DFT results

clean Ru(0001) surface, C atom (in C11H13Hf; bonded to H, 2 C and Hf; one of 8 alike) of reacted HfCp2Me2 (split into C11H13Hf (on Ru) and CH3 (on Ru)), surface coverage 0.99 nm⁻² by r2SCAN ΔSCF on r2SCAN+rVV10 geometries (remark: not checked against measurements; other products may be lower) → initial-state part of the C 1s shift (relative to C bonded to H, 2 C and Hf in gaseous HfCp2Me2, after adding the adsorbate-free surface's work function) 1.91 eV